{"compound": "H-passivated Si(100)-2×1 (one H on every dimer atom) after an uptake of 1.7 HF/nm²", "system": "recoil ejection of H from the surface, outward normal impulse on an outermost hydrogen atom bound to 1 surface silicon atom, recoil energy 3.699 eV, one trajectory in a 1.18 nm² simulation cell at 0 K", "method": "r2SCAN molecular dynamics", "magnetic moment from the spin density inside the H's atomic spheres at a simulation time of 2.14 fs [μB]": 0.00, "magnetic moment from the spin density inside the H's atomic spheres at a simulation time of 4.97 fs [μB]": 0.00, "magnetic moment from the spin density inside the H's atomic spheres at a simulation time of 9.26 fs [μB]": 0.32, "magnetic moment from the spin density inside the H's atomic spheres at a simulation time of 15.42 fs [μB]": 0.36}